Calculated properties

[DFT-PBEsol] tetragonal Nb4CrFeB4 (P4/m): density of states within about 0.2 eV of the Fermi energy = 0.418 states/eV per atom, spin polarisation in the vicinity of the Fermi level = 27.44 %, maximum atom-resolved spin moment = 1.680 Bohr magnetons
[vdW-DF-C09] trigonal Ge2Ga2S5 (P-3m1): density of states within about 0.2 eV of the Fermi energy = 0.100 states/eV per atom
[DFT-PBEsol] Ca2Pt2Hg (Immm), on the lattice of Ca2Pt2Zn: density of states within about 0.2 eV of the Fermi energy = 0.429 states/eV per atom, G_VRH = 31.90 GPa, Young's modulus E in the Hill approximation = 87.90 GPa, isotropic Poisson ratio (VRH) = 0.378, polycrystalline P-wave velocity = 3.856 km s⁻¹, vt (polycrystal) = 1.710 km s⁻¹
[mTASK] tetragonal WPd8 (I4/mmm): density of states within about 0.2 eV of the Fermi energy = 0.639 states/eV per atom
[DFT-PBEsol] monoclinic Zr3Ni4Zn2 (C2/m): density of states within about 0.2 eV of the Fermi energy = 0.713 states/eV per atom
[DFT (LDA)] hexagonal WAs (P63/mmc): density of states within about 0.2 eV of the Fermi energy = 0.770 states/eV per atom
[SCAN+rVV10] Ru3Al2Si (Cmmm), +4.5% biaxial strain in the (100) plane, other dimensions held: density of states within about 0.2 eV of the Fermi energy = 0.603 states/eV per atom, energy relative to the unstrained structure = 88.02 meV per atom, mean biaxial stress (tension positive) = 22.07 GPa
[vdW-DF-cx] cubic La2Au6In (Fm-3m), using the Sr2Au6In cell parameters (remark: doubtful): density of states within about 0.2 eV of the Fermi energy = 0.553 states/eV per atom
[WC] tetragonal MnFePtNi (P4mm) (remark: not the ground state): density of states within about 0.2 eV of the Fermi energy = 1.266 states/eV per atom, average Fermi velocity = 2.216 10⁵ m/s, spin polarisation in the vicinity of the Fermi level = -74.17 %, maximum atom-resolved spin moment = 3.793 Bohr magnetons
[DFT-r2SCAN] rhombohedral Nb3W3Ga2 (R32), (11-20)-plane biaxial strain: +1.5%, cell clamped out of plane: density of states within about 0.2 eV of the Fermi energy = 0.982 states/eV per atom
[DFT-PBEsol] hexagonal ZrTaCrC (P-6m2): density of states within about 0.2 eV of the Fermi energy = 1.061 states/eV per atom, spin polarisation in the vicinity of the Fermi level = -5.18 %, maximum atom-resolved spin moment = 0.515 Bohr magnetons
[DFT-HSE06] tetragonal InBi (P4/nmm), -2% [110] uniaxial strain (remark: doubtful: the k-mesh, or the interpolation on it, may be too coarse): density of states within about 0.2 eV of the Fermi energy = 0.122 states/eV per atom
[DFT-r2SCAN] orthorhombic AgSn (Cmcm): density of states within about 0.2 eV of the Fermi energy = 0.357 states/eV per atom, average Fermi velocity = 10.70 10⁵ m/s
[DFT-r2SCAN] WCo5 (P-62m): density of states within about 0.2 eV of the Fermi energy = 0.943 states/eV per atom, spin polarisation in the vicinity of the Fermi level = -36.13 %, maximum atom-resolved spin moment = 1.367 Bohr magnetons
[DFT-HSE06] hexagonal Zr3Rh2PdAl3 (P-62m): density of states within about 0.2 eV of the Fermi energy = 0.346 states/eV per atom
[DFT-PBEsol] B19 NbPt: density of states within about 0.2 eV of the Fermi energy = 0.813 states/eV per atom, average Fermi velocity = 4.287 10⁵ m/s, G_VRH = 121.5 GPa, Young's modulus E in the Hill approximation = 314.8 GPa, isotropic Poisson ratio (VRH) = 0.295, polycrystalline P-wave velocity = 5.267 km s⁻¹
[DFT-HSE06] PdAuSn2 (P-3m1), at 2 GPa: density of states within about 0.2 eV of the Fermi energy = 0.256 states/eV per atom, average Fermi velocity = 13.10 10⁵ m/s
[LDA+U] rhombohedral GaCoF6 (R-3) (remark: doubtful: the run may have ended in a false, metastable or unconverged electronic or spin state): density of states within about 0.2 eV of the Fermi energy = 0.629 states/eV per atom
[DFT-HSE06] monoclinic Fe3Pd2Ni (C2/m), P = 9 GPa: density of states within about 0.2 eV of the Fermi energy = 0.435 states/eV per atom, spin polarisation in the vicinity of the Fermi level = -45.47 %, maximum atom-resolved spin moment = 3.316 Bohr magnetons
[DFT-r2SCAN] L12 TiPt3 (Pm-3m), -3% uniaxial strain along [110], other dimensions held (remark: doubtful): density of states within about 0.2 eV of the Fermi energy = 0.387 states/eV per atom, average Fermi velocity = 2.767 10⁵ m/s
[DFT (LDA)] orthorhombic Y3Ir (Cmcm), P = 2 GPa: density of states within about 0.2 eV of the Fermi energy = 1.154 states/eV per atom
[DFT-r2SCAN] L12 NbRu3 (Pm-3m), +1.2% [110] uniaxial strain: density of states within about 0.2 eV of the Fermi energy = 1.081 states/eV per atom, average Fermi velocity = 4.940 10⁵ m/s, σ (uniaxial, tension positive) = 3.843 GPa
[DFT-r2SCAN] tetragonal AlTaNi2 (P4/mmm): density of states within about 0.2 eV of the Fermi energy = 0.669 states/eV per atom
[v2-sregTM] tetragonal YPdAl5 (P4/mmm): density of states within about 0.2 eV of the Fermi energy = 0.311 states/eV per atom
[DFT (LDA)] rhombohedral ReF6 (R-3): density of states within about 0.2 eV of the Fermi energy = 1.044 states/eV per atom, spin polarisation in the vicinity of the Fermi level = 96.75 %, maximum atom-resolved spin moment = 0.744 Bohr magnetons
[vdW-DF-C09] VSn2Se6 (C2/m): density of states within about 0.2 eV of the Fermi energy = 0.540 states/eV per atom, spin polarisation in the vicinity of the Fermi level = 70.39 %, maximum atom-resolved spin moment = 1.286 Bohr magnetons
[BEEF-vdW] tetragonal VW8 (I4/mmm): density of states within about 0.2 eV of the Fermi energy = 0.408 states/eV per atom
[DFT (LDA)] hexagonal TiSe2 (P63mc), (0001)-plane biaxial strain: +0.8% (remark: doubtful: the average over energy may be far from the value at the Fermi level itself, and can even change the other way): density of states within about 0.2 eV of the Fermi energy = 0.353 states/eV per atom
[LAK] cubic LiMgPtAs (F-43m): density of states within about 0.2 eV of the Fermi energy = 0.128 states/eV per atom
[DFT (LDA)] Ca2IrInO6 (C2/m) (remark: doubtful: the cells may be in different spin or electronic states, so their differences needn't come from the stated change): density of states within about 0.2 eV of the Fermi energy = 0.637 states/eV per atom
[BEEF-vdW] tetragonal CoAg2Cu (P4/mmm): density of states within about 0.2 eV of the Fermi energy = 0.726 states/eV per atom, G_VRH = 37.18 GPa, Young's modulus E in the Hill approximation = 99.40 GPa, elastic stiffness c11 = 171.5 GPa, elastic stiffness c12 = 52.05 GPa, elastic stiffness c13 = 86.15 GPa
[rSCAN] hexagonal CeRhIn (P-62m), (0001)-plane biaxial strain: +1.5%: density of states within about 0.2 eV of the Fermi energy = 1.332 states/eV per atom